First-principles data

We ran LDA on r2SCAN+rVV10 geometries on a free-standing Hf<sub>0.5</sub>Zr<sub>0.5</sub>O<sub>2</sub> slab (parent phase: monoclinic P21/c, orientation: (-111), cation layers: 6) (Hf and Zr in alternate planes, with 2 H2O taken up on each face, doped with 1 Ge for Hf per 44 Å² cell, dopants in the second cation layer at the face with the higher vacuum level before doping) (remark: not checked against measurements; sensitive to the arrangement of H) and found that its change on doping in the vacuum-level step (face with the higher vacuum level before doping minus face with the lower vacuum level before doping) is 0.01 eV.
We ran PBEsol on r2SCAN+rVV10 geometries on a vacuum-separated Hf<sub>0.5</sub>Zr<sub>0.5</sub>O<sub>2</sub> (001) slab containing 6 cation planes and constructed from the non-centrosymmetric orthorhombic structure (space group Pca2_1) (polar axis c, Hf and Zr in alternate planes, 1×2 cell, with 2 × (OH⁻ added on the positive face and H⁺ added on the negative face), doped with 1 La for Hf and 1 F for O per 53 Å² cell, dopants in the outermost cation layer at the polarization's positive face) (remark: not checked against measurements; sensitive to the arrangement of H) and found that its change on doping in the vacuum-level step (polarization's positive face minus polarization's negative face) is 0.11 eV.
When a vacuum-separated Hf<sub>0.5</sub>Zr<sub>0.5</sub>O<sub>2</sub> (001) slab containing 6 cation planes and constructed from the non-centrosymmetric orthorhombic structure (space group Pca2_1) (polar along c, Hf and Zr alternating plane by plane, 1×2 supercell, 2 OH⁻ added to the positive end and 2 H⁺ added to the negative end of the polarization, 1 Mg replacing Hf and 1 missing O per 53 Å² cell, dopants placed in the middle layers) is calculated with LDA on r2SCAN+rVV10 geometries (remark: not checked against measurements; the doped film is only metastable; includes a rearrangement of a face; sensitive to the arrangement of H; its sign can depend on which middle layer the dopants took), the change on doping in the vacuum-level step (polarization's positive face minus polarization's negative face) is -0.40 eV.
We ran r2SCAN on r2SCAN+rVV10 geometries on a free-standing (-111) film of 6 cation layers cut from monoclinic (P21/c) HfO2 (with 2 H2O taken up on each face, doped with 1 Si for Hf per 44 Å² cell, dopants in the second cation layer) (remark: not checked against measurements; sensitive to the arrangement of H) and found that its change on doping in the vacuum-level step (face near the dopants minus far face) is -0.69 eV.
We ran r2SCAN+rVV10 on a free-standing (111) film of 6 cation layers cut from polar orthorhombic (Pca21) Hf0.5Zr0.5O2 (polar axis c, Hf and Zr in alternate planes, with 1 × (OH⁻ added on the positive face and H⁺ added on the negative face), doped with 2 Y for Hf and 1 O vacancy per 45 Å² cell, dopants in the middle layers) (remark: not checked against measurements; the doped film is only metastable; sensitive to the arrangement of H; its sign can depend on which middle layer the dopants took) and found that its change on doping in the vacuum-level step (polarization's positive face minus polarization's negative face) is 0.08 eV.
When a T-phase (P42/nmc) ZrO<sub>2</sub> (101) film with 6 layers of metal ions and vacuum on both sides (indexed on a 3.6 × 3.6 × 5.2 Å cell, with 2 H2O taken up on each face, doped with 1 Sr for Zr and 1 O vacancy per 45 Å² cell, dopants in the outermost cation layer) is calculated with r2SCAN on r2SCAN+rVV10 geometries (remark: not checked against measurements; sensitive to the arrangement of H), the change on doping in the vacuum-level step (face near the dopants minus far face) is -1.14 eV.